{"formula": "N segregated at the Σ5 (210)[001] symmetric tilt grain boundary in bcc Mo", "case": "solute coverage of one atom per 0.89 nm²", "xc": "r2SCAN", "remark": "only its sign was checked against measurements", "Rice-Wang ΔW_sep per solute, most favorable free-surface site on either side of the fracture (< 0 embrittling) [eV]": -0.89, "W_sep(segregated) − W_sep(clean), solute at the lowest-energy site on either fracture surface [J/m²]": -0.16}
{"formula": "LiZrSe2", "sg": "P-3m1", "case": "r2SCAN structure", "xc": "r2SCAN", "remark": "the lattice has imaginary phonons at 295 K in one or more functionals", "(ρ₀λ)_a, constant mean free path [×10⁻¹⁶ Ω m²]": 12.6, "(ρ₀λ)_c, constant mean free path [×10⁻¹⁶ Ω m²]": 92.1, "ρλ (constant λ, from direction-averaged σ) [×10⁻¹⁶ Ω m²]": 17.7}
{"formula": "B-Ta2O5", "sg": "C2/c", "case": "K on Ta's site", "xc": "HSE06", "remark": "the host's gap is unsure", "E(+/-) - E_VBM [eV]": 1.69, "E_CBM - E(+/-) [eV]": 3.07}
{"formula": "pristine rutile SnO2(110)", "case": "reaction Sn(OCH3)4* + 4 H* (on O) → Sn vacancy holding 4 H + Sn(OCH3)4(g) at a top Sn atom (originally bonded to 5 O), 1.29 nm² surface cell", "xc": "HSE06-D3(BJ)//r2SCAN+rVV10", "remark": "not checked against measurements; a state may be metastable; sensitive to the slab's thickness", "E_des of the etch product [eV]": 3.44}
{"formula": "single Mo_Al defect 1.1 Å beneath the Al-terminated Al3Ta(110) surface", "xc": "BEEF-vdW on rescaled rev-vdW-DF2 geometries", "remark": "the same calculation in rev-vdW-DF2 missed its lab check on pure metals", "substitution energy of Mo for Al relative to bulk Mo and bulk Al [eV]": 1.03, "seg. energy (ref. like site at depth 4.0 Å, negative favors this site) [eV]": -0.33}
{"formula": "one N atom replacing one O atom in amorphous In-Zn oxide (In:Zn atomic ratio 2:1)", "case": "O site, originally CN = 4 with r(Zn–O) = 1.96, 2.04 Å and r(In–O) = 2.13, 2.20 Å", "xc": "r2SCAN", "remark": "a learned potential made the glass; not checked against measurements, and a related check on crystals missed; the RPA puts such levels lower in energy; one site in one model", "E_CBM - E(+/-) [eV]": 0.51}
{"formula": "beta-Ga2O3", "sg": "C2/m", "case": "N on O's site, on the O site with 4 Ga neighbours at a mean 2.01 Å, net spin 1 μB at charge 0 and 0 μB at charge -1, in a metastable form at charge 0", "xc": "DD-r2SCAN", "remark": "the host also self-traps holes; such values missed their lab check", "vertical emission energy for radiative hole capture at charge state -1 [eV]": 1.16, "vertical optical transition energy for hole ionization at q = 0 [eV]": 4.25}
{"formula": "silanol-terminated SiO2(101) in the α-cristobalite structure, αOH = 4.9 OH/nm² (single silanols only)", "case": "reaction O-WF5* + AlHMe2 → O-WHF4* + AlMe2F (ligand swap with a co-reactant; following O-H* + WF6 → O-WF5* + HF; the grafted W is bonded to one O of the surface), 1.63 nm² surface cell", "xc": "r2SCAN+rVV10", "q_Bader of the reacting W atom at the TS [e]": 3.41, "q_Bader of the reacting F atom at the TS [e]": -0.63, "q_Bader of the reacting Al atom at the TS [e]": 2.39, "q_Bader of the reacting H atom at the TS [e]": -0.69}
{"formula": "bare Ru(0001)", "case": "band of the antisymmetric C-H stretch of CH3 bonded to C (2 modes per cell) at the reacting site before the step Et* + H* → C2H6 (earlier: C2H6 dissociates at a bond to H), 1.0 nm² cell", "xc": "r2SCAN+rVV10", "remark": "such values missed their lab check in r2SCAN+rVV10", "harmonic band position averaged over modes with intensities as weights [cm-1]": 3075, "fundamental frequency in the Morse oscillator model [cm-1]": 2945, "vibrational wavenumber in the harmonic approximation with hydrogen exchanged for deuterium [cm-1]": 2276}
{"formula": "amorphous Al2O3 with 7.2 OH per 100 Å² of surface", "case": "reaction O-H* + HfCpCl3 → O-Hf(C5H5)Cl2* + HCl (HfCpCl3 = trichloro(cyclopentadienyl)hafnium), 1.11 nm² supercell", "xc": "HSE06-D3(BJ)//r2SCAN+rVV10", "remark": "r2SCAN+rVV10 missed its lab check on barriers; a higher saddle may lie on the way; a lower path may exist; includes a surface proton's move; one patch of a glass that a learned potential made; other bonds change too; the slab has a lower form", "activation barrier relative to the adsorbed state [eV]": 1.02}
{"formula": "TaH2(NH2)Cp2 adsorbed on N-terminated ε-TaN(10-11)", "xc": "rev-vdW-DF2", "sum of net atomic Bader charges over the adsorbate [e]": -0.89, "adsorbate-induced work function change, one adsorbate per 1.96 nm² [eV]": -0.76, "top harmonic vibrational frequency of the adsorbed species [cm-1]": 3422}
{"formula": "InGaZnO4 (amorphous, low density, 4.75 g/cm³)", "case": "Zn atom (bonded to 4 O at 1.92 to 2.05 Å), undefected host, quenched structure no. 6", "xc": "LAK on r2SCAN geometries", "remark": "such values missed their lab check; a learned potential made the glass", "QCC C_Q for Zn-67 [MHz]": 21.4}
{"formula": "GaMe2Cl adsorbed on bare Cu(111)", "case": "coverage 1.14 per nm², reacted: split into GaC2H6 (on Cu) and Cl (on Cu), 1 Ga-Cl bond opened", "xc": "vdW-DF2", "remark": "the same calculation in r2SCAN+rVV10 missed its lab check; counts from the monomer, though the vapour can be largely dimers", "ΔE_ads, reactive, from the gas phase (exothermic < 0) [eV]": -0.58}
{"formula": "zinc blende Al0.67Sc0.33N doped with 4.17% B on the cation sites", "case": "fully relaxed, single Al30Sc16B2N48 SQS", "xc": "PBEsol", "remark": "not checked against measurements", "a [Å]": 4.501}
{"formula": "As⁺ production from gas-phase AsF⁺ by loss of atomic fluorine", "xc": "ωB97M-V//ωB97X-D3(BJ)", "remark": "not checked against measurements; an atom's spin-orbit lowering may be too small", "energy change on dissociation at 0 K [eV]": 4.61}
{"formula": "4H-SiC (11-20) surface with the remaining sites H-covered", "case": "reaction SiH3* → SiH2* + H* (decomposition of an adsorbed fragment; the group's H moves to a surface C atom that is bonded to its site) at two bonded surface atoms (Si-SiH3 and bare C), 1.07 nm² surface cell", "xc": "HSE06-D3(BJ)//r2SCAN+rVV10", "remark": "not checked against measurements", "reaction energy (negative = exothermic) [eV]": -0.68}